Computed values

crystal, symmetry, case, method, remark, result
ordered InP₀.₂₅As₀.₇₅(112̄0), No. 166, slab thickness = 9.9 Å, MS0, -, density of states within about 0.2 eV of the Fermi level 0.392 states/eV per atom
Co₃Pt₂Al(110), No. 123, slab thickness = 7.6 Å, r²SCAN, -, density of states within about 0.2 eV of the Fermi level 0.594 states/eV per atom; spin polarisation near the Fermi level -42.21 %; largest spin moment on one atom 2.280 μB
LaSc₅Zn₄, -, "(101)-oriented film, ~10 Å thick, indexed on the ordered crystal's axes, outermost Sc replaced by Hf", HISS, -, density of states within about 0.2 eV of the Fermi level 0.574 states/eV per atom
Au2AgZn4, R-3m, "(10-11) surface, 11.1 Å film", GGA-PBEsol, -, density of states within about 0.2 eV of the Fermi level 0.304 states/eV per atom
Rh2ZnIn5, P42/m, "(001) surface, 10.7 Å film", HSE03, -, density of states within about 0.2 eV of the Fermi level 0.393 states/eV per atom
HfV₂P(110), No. 63, slab thickness = 12.6 Å, GGA-PBEsol, -, density of states within about 0.2 eV of the Fermi level 0.744 states/eV per atom
Ir₂PdGa₃(110), No. 123, slab thickness = 8.2 Å, HSE, doubtful, density of states within about 0.2 eV of the Fermi level 0.427 states/eV per atom
Au₃Ag(100), No. 139, slab thickness = 6.1 Å, r2SCAN+SOC, -, density of states within about 0.2 eV of the Fermi level 0.260 states/eV per atom
Pt₂Ag, -, "(112̄0)-oriented film, ~12 Å thick ({110} of the parent cubic lattice), outermost Ag replaced by Li", optPBE-vdW, -, density of states within about 0.2 eV of the Fermi level 1.126 states/eV per atom
Cs₂TaBr₆(0001), No. 164, slab thickness = 18.8 Å, LDA, -, density of states within about 0.2 eV of the Fermi level 1.102 states/eV per atom
L12 TiIr₃, No. 221, -, r2SCAN+SOC, -, density of states within about 0.2 eV of the Fermi level 0.645 states/eV per atom; mean Fermi velocity 4.676 10⁵ m/s
CrAl₄, -, "(101)-oriented film, film thickness ca. 12 Å, Miller indices {215} in the underlying tetragonal lattice, Au substitution at the outermost Al positions", HSE, -, density of states within about 0.2 eV of the Fermi level 0.325 states/eV per atom; spin polarisation near the Fermi level -17.93 %; largest spin moment on one atom 3.709 μB
Ta2Ni3, P4/nmm, "(110) surface, 8.9 Å film", r2SCAN+rVV10, -, density of states within about 0.2 eV of the Fermi level 0.573 states/eV per atom
Zr₃S(010), No. 63, slab thickness = 5.0 Å, GGA-PBEsol, -, density of states within about 0.2 eV of the Fermi level 1.391 states/eV per atom
Mn₃Ga₄, No. 166, -, r2SCAN+rVV10, -, density of states within about 0.2 eV of the Fermi level 0.434 states/eV per atom; spin polarisation near the Fermi level -25.76 %; largest spin moment on one atom 3.162 μB
CdSnZn₂Te₄(100), No. 12, slab thickness = 20.5 Å, r²SCAN, -, density of states within about 0.2 eV of the Fermi level 0.127 states/eV per atom